Computed values

Compound & Space group & System & Theory & Result \\
\hline
trigonal LuAlSi$_{2}$ & #164 & - & WC & density of states within about 0.2 eV of the Fermi energy 0.269 states/eV per atom \\
tetragonal Mo$_{3}$GeSi$_{5}$ & #107 & -1% isotropic strain within the (110) plane & PBEsol & density of states within about 0.2 eV of the Fermi energy 0.087 states/eV per atom; strain energy per atom 4.766 meV/atom; mean biaxial stress (tension positive) -5.720 GPa \\
orthorhombic Au$_{6}$InSn & #65 & - & rSCAN & density of states within about 0.2 eV of the Fermi energy 0.346 states/eV per atom \\
trigonal TiHfTaSe$_{6}$ & #156 & - & rVV10 & density of states within about 0.2 eV of the Fermi energy 0.402 states/eV per atom; G$_{Hill}$ 24.54 GPa; Young's modulus E in the Hill approximation 60.75 GPa; single-crystal elastic constant C11 112.2 GPa; single-crystal elastic constant C12 25.80 GPa; single-crystal elastic constant C13 13.77 GPa \\
orthorhombic C$_{3}$Si & #44 & - & LDA & density of states within about 0.2 eV of the Fermi energy 0.171 states/eV per atom \\
monoclinic TaPCl & #8 & +2% isotropic strain within the (001) plane & HSE06+D3(BJ) & density of states within about 0.2 eV of the Fermi energy 0.153 states/eV per atom \\
IrNi3Ge2Si2 & Pm & +2.4% uniaxial strain along [001] & r²SCAN & density of states within about 0.2 eV of the Fermi energy 0.275 states/eV per atom; strain energy per atom 3.957 meV/atom; applied uniaxial stress (σ > 0 for tension) 4.001 GPa \\
tetragonal Hf$_{4}$NbC$_{5}$ & #87 & - & r2SCAN+SOC & density of states within about 0.2 eV of the Fermi energy 0.184 states/eV per atom \\
tetragonal Pb$_{2}$Cd$_{3}$SeTe$_{4}$ & #107 & at 1.5 GPa & PBEsol & density of states within about 0.2 eV of the Fermi energy 0.217 states/eV per atom \\
monoclinic LuC$_{2}$ & #15 & using the GdC$_{2}$ cell parameters & PBEsol & density of states within about 0.2 eV of the Fermi energy 0.274 states/eV per atom \\
tetragonal RhPdAs & #129 & +1.6% uniaxial deformation along [100], cell otherwise fixed & vdW-DF-cx & density of states within about 0.2 eV of the Fermi energy 0.150 states/eV per atom \\
HfTiMo2N2 & Pm & - & PBEsol & density of states within about 0.2 eV of the Fermi energy 0.445 states/eV per atom \\